{"formula": "fluorinated beta-Ga2O3(010), 11.6 F/nm²", "case": "ligand transfer F* + B(NMe2)3 → NMe2* + BF(NMe2)2, which hands NMe2 to a top Ga atom (originally bonded to 3 F and 2 O), lateral cell area of 1.37 nm²", "xc": "r²SCAN+rVV10", "remark": "the surface is metastable, as it has a lower form", "Bader charge of the reacting F atom at the transition state [e]": -0.83, "Bader charge of the reacting B atom at the transition state [e]": 2.30, "Bader charge of the reacting N atom at the transition state [e]": -1.17}
{"formula": "dissociation of adsorbed CH3OH into adsorbed CH3O and H on Rh(100)", "xc": "harmonic transition-state theory on optB88-vdW//rev-vdW-DF2", "remark": "the same calculation in rev-vdW-DF2 missed its lab check on barriers", "lg(k_fwd/s⁻¹) at 200 °C": 8.8, "lg(k_fwd/s⁻¹) at 300 °C": 9.5, "lg(k_fwd/s⁻¹) at 400 °C": 9.9, "log10 of the reverse rate coefficient in s⁻¹ per surface site at 300 °C, for unit coverages of the reacting species": 5.9, "base-10 logarithm of the reactive sticking coefficient at 300 °C": -0.6}
{"formula": "(101)-oriented alpha-cristobalite SiO2 with 4.9 surface NH2 sites per nm²", "case": "band of the antisymmetric N-H stretch of weakly hydrogen-bonded NH2 bonded to Hf and Si (one mode per cell) at the reacting site after the step N-H* + HfCl4 → N-HfCl3* + HCl, lateral cell size 1.6 nm²", "xc": "r²SCAN+rVV10", "remark": "not checked against measurements; one of several forms of this termination; the product may have lower forms", "IR band intensity per simulation cell (electric field along the surface normal) [km/mol]": 9.1}
{"formula": "lone Ni ad-atom on Cu(110)", "xc": "r²SCAN+rVV10", "ΔE for adatom–surface atom exchange [eV]": -0.214}
{"formula": "adsorbate-free In2O3(111) in the bixbyite structure", "case": "Mo atom (in F5Mo; bonded to 5 F, and to O of the surface) of reacted MoF6 (split into F5MoO (with O from the slab, on In) and F (on In)), surface coverage 0.56 nm⁻²", "xc": "r²SCAN+rVV10", "remark": "other products may be lower", "shortest Mo–F bond length [Å]": 1.83, "longest Mo–F bond [Å]": 2.07, "Mo(adsorbate)-O(surface) bond distance [Å]": 1.66, "vertical distance above the highest heavy atom of the adsorbate-free surface [Å]": 2.3}
{"formula": "amorphous Ga-Zn-O with Ga:Zn = 5:1", "case": "Ga atom (bonded to 4 O; 2.92 Å from the defect) at interstitial H (charge -1; as H on metal; nearest metals Ga at 1.6 Å, Ga at 2.3 Å, Ga at 2.8 Å, Ga at 2.9 Å and Zn at 3.0 Å)", "xc": "r²SCAN", "remark": "such values missed their lab check; a learned potential made the glass; usually not the lowest form at this charge", "quadrupole interaction constant C_Q of the ⁷¹Ga nucleus [MHz]": -11.6, "EFG tensor asymmetry": 0.71}
{"formula": "IrSi", "sg": "Pnma", "case": "Pd migration by the vacancy mechanism, on Ir's site, paired with a vacancy of Ir, axes b < a < c, rich limits set by the pure elements or spontaneous vacancies, ignoring other compounds", "xc": "RPBE on r²SCAN geometries", "remark": "the same calculation in r2SCAN missed its lab check; an upper bound; diffusion in real samples may be far faster", "activation energy for diffusion including vacancy formation in the iridium-rich limit [eV]": 4.39, "activation energy for diffusion including vacancy formation in the silicon-rich limit [eV]": 3.07}
{"formula": "Ta(110) + 3.3 Cl nm⁻² (terrace)", "case": "etch step *TaCl2 + *Cl → TaCl3(g) (the Ta is an adatom, and takes Cl from the terrace), lateral cell area of 1.23 nm²", "xc": "rev-vdW-DF2//r²SCAN+rVV10", "remark": "not checked against measurements; a higher saddle may lie on the way; other bonds change too", "E_a [eV]": 0.58, "reverse reaction barrier with the products still adsorbed [eV]": 0.37, "overall barrier including desorption (largest rise from any state to a later one) [eV]": 5.17}
{"formula": "amorphous In-Zn-O with In:Zn = 1:5", "case": "Zn atom (bonded to 4 O; 2.92 Å from the defect) at interstitial H (charge +1; as a hydroxyl; nearest metals Zn at 2.3 Å, Zn at 2.3 Å, Zn at 2.6 Å, Zn at 2.6 Å and Zn at 2.7 Å)", "xc": "r²SCAN", "remark": "not checked against measurements; a learned potential made the glass; without the cell's charged background, about 0.2 eV higher per unit of positive charge; with the core hole its sign may differ", "initial-state Zn 1s core-level shift (CLS) from the mean Zn binding energy in the defect-free film [eV]": 0.66, "Zn 1s binding energy shift in the initial-state approximation, relative to the same atom without the defect [eV]": 0.10}
{"formula": "hydroxylated (1-102) surface of α-Al2O3 with OH coverages of 4.1 nm⁻² (terminal) and 4.1 nm⁻² (bridging)", "case": "surface O atom (bonded to H and Al, and to Si of the adsorbate; donating an H bond to Cl; 0.2 Å above the adsorbate-free surface's top heavy atom) beside reacted SiH2Cl2 (split into ClH2Si (on O) and Cl (on Al)), surface coverage 0.82 nm⁻²", "xc": "r²SCAN+rVV10", "remark": "other products may be lower", "bond length d(O-H) [Å]": 1.04, "bond length d(O-Al) [Å]": 1.93, "O(surface)-Si(adsorbate) bond distance [Å]": 1.65, "H···Cl distance of the donated hydrogen bond [Å]": 1.77}
{"formula": "transition state for gas-phase ligand exchange between MoO2I2 and SiCl4 to give MoO2ClI and SiCl3I", "case": "singlet PES", "xc": "ωB97X-D3(BJ)", "abs(ν_imag) [1/cm]": 56, "net Hirshfeld charge on the first reactant moiety [e]": 0.10}
{"formula": "rutile tin(IV) oxide", "case": "In replacing Sn next to Al replacing Sn (InSn–AlSn), lowest formation energy configuration for each q", "xc": "r²SCAN", "remark": "the pair may not be bound; not checked against measurements", "(-1/-2) double acceptor level above the valence band [eV]": 0.64, "rate of change with pressure of E_T − E_V for the (-1/-2) level [meV/GPa]": 5, "pressure coefficient of the (-1/-2) transition level relative to the conduction band, as depth below the CBM [meV/GPa]": 48}
{"formula": "substitutional Mg on the Al site at the coincidence-site interface of Al-terminated θ-CuAl2(001) and TiN(001)", "case": "A = 0.72 nm² per solute, coincidence lattice of 1:4 surface meshes, azimuthal rotation 0°, TiN strained by 0.3% and 0.3%", "xc": "RPBE", "remark": "the same calculation in r2SCAN missed its lab check; an idealized interface, with no sites tried inside the TiN", "change in ideal work of separation per segregant atom, Rice-Wang thermodynamic model, segregant on the TiN fracture surface (negative if embrittling) [eV]": 1.73}
{"formula": "SiO2/Si3N4 stack", "case": "N atom (bonded to 3 Si at 1.70 to 1.82 Å; 2.8 Å from the defect's centre; 1.6 Å into the amorphous Si3N4 from the interface) at an N dangling bond (backed by two Si) with Se in place of the N (charge +1; spin moment 1 μB; 4.2 Å into the amorphous Si3N4 from the interface) in a stack", "xc": "HSE", "remark": "one small model of the interface", "nitrogen partial atomic charge (IAO scheme, ground state) [e]": -1.11}
{"formula": "Σ7 (21-30) twin boundary in WC-type TaN", "xc": "PBEsol + spin-orbit coupling + Landauer transport", "remark": "the same calculation in r2SCAN missed its lab check on pure metals' clean boundaries; may include another fault beside the boundary; a lower structure may exist; sensitive to the cell, as the crystal has few channels; may not be converged", "resistance–area product (RA) [fΩ m²]": 178, "average reflection probability R [%]": 75.5, "Landauer conductance per unit area [×10¹⁵ S/m²]": 0.004239}
{"formula": "Mo (molybdenum)", "sg": "Im-3m", "case": "(100) cleavage through a layer of interstitial F, 1 F per 4 primitive in-plane unit cells (planar density 2.52 × 10¹⁴ cm⁻²), electrically neutral cell, cleaved between layers initially 1.58 Å apart, F on the relaxed fracture surface", "xc": "r²SCAN", "remark": "r2SCAN probably overstates the clean faces' magnetism", "partial charge on fluorine from Bader analysis [e]": -0.74, "closest F-Mo contact [Å]": 2.137, "height h_F above the highest host surface atom [Å]": 1.69}
{"formula": "monoclinic HfO2", "sg": "P21/c", "case": "Mg on Hf's site next to W on Hf's site, in its lowest form at each charge", "xc": "HSE", "remark": "the supercell may bias an open shell's anisotropy; not checked against measurements", "lowest eigenvalue of the elastic dipole tensor in charge state -1, with the Fermi level at the VBM (positive for lattice expansion) [eV]": -9.8, "intermediate principal double-force moment of the defect (elastic dipole, positive = expansive), charge -1, Fermi level at the top of the valence band [eV]": -6.2, "highest principal component of the elastic dipole tensor, P_max (charge state -1, Fermi level at the valence band maximum, positive for expansion of the host) [eV]": -3.4}
{"formula": "dissociation of adsorbed N2H4 into 2 NH2* on Ir(111) precovered with 1.9 EtCp nm⁻²", "case": "simulation cell of 1.61 nm² in the surface plane", "xc": "r²SCAN+rVV10//rev-vdW-DF2", "remark": "not checked against measurements", "reaction energy with each species adsorbed separately [eV]": -1.16}
{"formula": "W(110)–monoclinic HfO2(010)–W(110) junction with O added at an areal density of 5.6 nm⁻²", "case": "O atom (bonded to 2 Hf at 1.95 to 1.99 Å and 1 W at 2.15 Å; 2.0 Å from the defect's centre; 2.2 Å into the monoclinic HfO2(010) from the electrode's outer plane) at an O vacancy (3.9 Å into the monoclinic HfO2(010) from the electrode's outer plane) in a stack", "xc": "PBEsol ΔSCF on r²SCAN geometries", "remark": "atoms' shifts narrowly missed their lab check; one small model of the interface; includes a wider rearrangement of the stack; the shift's zero is unsure by a few tenths of an eV", "O 1s binding energy shift referenced to the average in defect-free monoclinic HfO2(010) at 3–5.5 Å from the metal [eV]": -0.20, "initial-state contribution to the O 1s core-level shift relative to the average line 3 to 5.5 Å from the metal in defect-free monoclinic HfO2(010) [eV]": 0.18, "final-state part of the O 1s CLS vs. the mean line in pristine m-HfO2(010) at 3–5.5 Å from the metal [eV]": -0.38}
{"formula": "an O dangling bond (backed by three Hf) with Cl in place of the O near the interface of amorphous HfO2 on monolayer MoS2", "case": "2.0 Å into the amorphous HfO2 from interface 1", "xc": "r²SCAN+rVV10", "remark": "one site in one model; not checked against measurements", "passivation reaction energy (negative if exothermic) exchanging atoms with Cl2 molecules and O2 molecules (Fermi level at mid-gap of monolayer MoS2) [eV]": -0.31}
{"formula": "RuSi", "sg": "Pm-3m", "case": "dissolved Sn, rich limits set by the pure elements or spontaneous vacancies, ignoring other compounds", "xc": "PBEsol on r²SCAN geometries", "remark": "the same calculation in r2SCAN missed its lab check", "equilibrium E_a for Si-vacancy-assisted diffusion from the ground-state site, Ru-rich [eV]": 2.23, "Q (V_Si mechanism, equilibrium, Si-rich, from the most stable site) [eV]": 3.15}
{"formula": "short-circuited ZrB2(0001)/Pca2_1-ZrO2(001)/ZrB2(0001) heterostructure with each electrode terminated by its Zr plane", "case": "t_FE = 8 cation layers, ZrB2 (AlB2 type) strained to the FE, abrupt interfaces, single domain, P referenced to Fm-3m fluorite", "xc": "r²SCAN+rVV10", "remark": "not checked against measurements; the film became distorted at an interface", "bulk-normalized out-of-plane polarization at the film's midplane [%]": 94}
{"formula": "surface reaction Si2H6_ads → SiH3SiH2_ads + H_ads on Ru(0001) with 11.8 × 10¹⁴ cm⁻² of preadsorbed F", "case": "simulation cell of 1.02 nm² in the surface plane", "xc": "harmonic transition-state theory on r²SCAN+rVV10//rev-vdW-DF2", "remark": "the same calculation in rev-vdW-DF2 missed its lab check on clean surfaces' barriers; an adsorbed state may be short-lived; the barrier may be too high, as the path starts above the reactants' lowest state; an earlier saddle may be higher", "log10 of the reverse rate coefficient in s⁻¹ per surface site at 300 °C, for unit coverages of the reacting species": 7.5}
{"formula": "amorphous phase of In-Ga-Zn-O with 1:4:1 cation stoichiometry", "case": "O atom (bonded to 1 Ga and 3 Zn; to 1 Ga and 2 Zn without the defect; 2.66 Å from the defect) at an O vacancy holding two H (charge +2; as one H on metal and a hydroxyl; the missing O was bonded to 1 In, 1 Ga and 1 Zn; nearest metals Ga at 2.1 Å, Zn at 2.2 Å, In at 2.7 Å, Ga at 2.8 Å and Zn at 3.1 Å)", "xc": "LAK on r²SCAN geometries", "remark": "such values missed their lab check; a learned potential made the glass", "C_Q (e²qQ/h) of ¹⁷O [MHz]": -2.59}
{"formula": "β-trisilicon tetranitride", "case": "H interstitial defect next to a Si-site vacancy (H(i)–V(Si)), spin magnetic moments of 1 and 0 μB in charge states 0 and -1, respectively", "xc": "HSE", "remark": "from an extrapolated curve; such barriers missed their lab check, and real ones can be far lower", "height of the crossing point above the initial-state minimum in the configuration coordinate diagram, hole capture at q = -1 [eV]": 0.03, "non-radiative hole-capture barrier by Marcus theory, starting from charge state -1 [eV]": 0.02}
{"formula": "Al4Sb3As", "sg": "P-43m", "case": "La replacing Al (LaAl), ordered alloy", "xc": "DD-RSH-CAM", "stable dopant charge state q (the only one) [e]": 0.00}
{"formula": "gaseous AsHPh", "case": "name: hydrido(phenyl)arsenic", "xc": "G0W0@ωB97X-D3(BJ)//ωB97X-D3(BJ)", "remark": "not checked against measurements", "electron binding energy of occupied level 13, numbered downward from the highest with degenerate levels taken together [eV]": 18.5, "electron binding energy of occupied level 14, numbered downward from the highest with degenerate levels taken together [eV]": 18.8, "electron binding energy of occupied level 15, numbered downward from the highest with degenerate levels taken together [eV]": 19.8, "electron binding energy of occupied level 16, numbered downward from the highest with degenerate levels taken together [eV]": 20.0, "electron binding energy of occupied level 17, numbered downward from the highest with degenerate levels taken together [eV]": 20.4, "electron binding energy of occupied level 18, numbered downward from the highest with degenerate levels taken together [eV]": 23.7}
{"formula": "zinc-blende GaAs", "sg": "F-43m", "case": "N on As's site next to interstitial H, net spin 1 μB at charge 0 and 0 μB at charge -1, in a metastable form at charge 0", "xc": "r²SCAN", "remark": "one vibration describes it poorly; the carrier changes its orbital on the way; from an extrapolated curve; such barriers missed their lab check, and real ones can be far lower", "Marcus-theory energy barrier to electron capture, initial charge 0 [eV]": 0.03, "height of the crossing point above the initial-state minimum in the configuration coordinate diagram, hole capture at q = -1 [eV]": 0.06, "non-radiative hole-capture barrier by Marcus theory, starting from charge state -1 [eV]": 0.01}
{"formula": "(0001) surface of AlN with three fluorine atoms for every four outermost aluminum atoms", "case": "Cl atom (bonded to Si, and to Al of the surface; one of 2 alike) of intact adsorbed SiH2Cl2, surface coverage 1.00 nm⁻²", "xc": "HSE06 ΔSCF on r²SCAN+rVV10 geometries", "remark": "not checked against measurements; the slab has an unscreened polarization field; at best metastable, as a reacted form is lower; a bond of the surface opens", "Cl 2p3/2 core-level shift (CLS) from the line of Cl bound to Si in gas-phase SiH2Cl2 [eV]": 0.42}
{"formula": "gaseous Ni(OH)(dmamp)", "case": "name: (1-dimethylamino-2-methyl-2-propoxo)(hydroxo)nickel", "xc": "r²SCAN-D4//ωB97X-D3(BJ)", "remark": "not checked against measurements", "vertical ionization energy [eV]": 7.71, "adiabatic ionisation potential (AIP) [eV]": 7.30, "electron affinity at the fixed neutral geometry [eV]": 0.23, "adiabatic electron affinity [eV]": 0.47, "E(neutral) − E(anion) at the anion's equilibrium geometry [eV]": 1.00}
{"formula": "monoclinic β-Ga2O3 (C2/m) with 8.33% of the Ga atoms replaced by Bi (3.2×10²¹ cm⁻³)", "case": "r2SCAN cell dimensions of the dopant-free crystal, periodic neutral dopants on 6-coordinate sites with O ligands, spin-orbit effects excluded", "xc": "LAK on r²SCAN geometries", "remark": "not checked against measurements", "centroid of the Bi p resonance in the conduction band relative to E_VBM [eV]": 6.79, "bottom of the Bi p level in the conduction band (above the valence band edge) [eV]": 6.06, "highest energy of the Bi p-derived level in the conduction band, above the VBM [eV]": 7.71, "electron occupancy of the resonant Bi p level in the conduction band [%]": 0.0, "share on Bi of the Bi p level in the conduction band [%]": 30}
{"formula": "ZrSi2 (zirconium disilicide)", "sg": "Cmcm", "case": "random distribution of Zr on the Si sublattice, 11.8 defects per 100 lattice sites, i.e. 18% of the Si sublattice", "xc": "GGA-PBEsol", "remark": "the lattice partly rebuilt itself on relaxing; a cell changed shape, which a film might not allow", "ρ_calc [g/cm³]": 5.37, "volume change relative to the perfect crystal with the same number of lattice sites (uncertainty at least 0.5 percentage points) [%]": 7.2}